DFT results

At the PBE level, Cd4SeTe3 in #8 (+2.4% isotropic strain within the (100) plane) shows an electron band mass of 0.05 m0.
At the LDA level, GeSi3O8 in C2 (-0.8% biaxial strain in the (001) plane) shows a hole effective mass (harmonic mean over directions) of 2.325 m0, a strain energy E_s of 0.395 meV atom⁻¹ and an average in-plane normal stress (+ tensile, − compressive) of -0.411 GPa.